Cu2SO4 (Fddd): theory against experiment

Density. Calculations give 3.65 g/cm³ with GGA-PBE, 4.343 g/cm³ with r2SCAN+D3(BJ), 4.24 g/cm³ with r2SCAN+U, 4.36 g/cm³ with r2SCAN+rVV10, 4.32 g/cm³ with r2SCAN+D4 and 4.21 g/cm³ with r²SCAN. In the lab it is 3.605 g/cm³.

Formation energy. Calculations give -0.972 eV/atom with r²SCAN, -0.998 eV/atom with r2SCAN+rVV10, -0.85 eV/atom with GGA-PBE, -0.989 eV/atom with r2SCAN+D4 and -1.101 eV/atom with r2SCAN+U. In the lab it is -748 kJ/mol, or -1.11 eV/atom (formation enthalpy, 298.15 K), -179.6 kcal/mol, or -1.113 eV/atom (formation enthalpy, 298 K) and -179.4 kcal/mol, or -1.111 eV/atom (formation enthalpy).